Q: What does DFT (r2SCAN) give for orthorhombic LaO3Rh (space group Pnma)?
A: The oxygen p-band centre (occupied states only) is -3.95 eV.

Task: estimate the DFT (r2SCAN) result for Ba3Ta3O6(BO3)2 (space group P-62m).
Answer: oxygen p-band centre (occupied states only) -7.15 eV

Task: estimate the DFT (r2SCAN) result for monoclinic AlO4Re (space group C2/m).
Answer: oxygen p-band centre (occupied states only) -5.36 eV

Task: estimate the DFT (PBEsol) result for cubic perovskite O3SrTa (space group Pm-3m).
Answer: oxygen p-band centre (occupied states only) -6.43 eV

Task: estimate the DFT (r2SCAN) result for tetragonal MoO6Rh2 (space group P42/mnm).
Answer: oxygen p-band centre (occupied states only) -4.83 eV